At the r2SCAN level, K$_3$NaO(NO$_2$)$_2$ (space group Immm) shows an E$_g$ (r2SCAN, no SOC) of 0.67 eV.
At the HSE06 level, Ag$_2$MgGeSe$_4$ (space group I-4) shows a computed direct band gap of 1.58 eV and a computed band gap with SOC of 1.54 eV.
According to r2SCAN+U, K2BaPuF8 (space group I-4m2) has a μ_Pu of 3.60 μB.
According to r2SCAN+rVV10 shifted to the HSE06 gap, C8H18ClLiN2O4 (space group Fdd2) has a n$_a$(589 nm) of 1.58, a refractive index along the b axis at 589 nm of 1.58 and a RI at 589 nm (along c) of 1.55.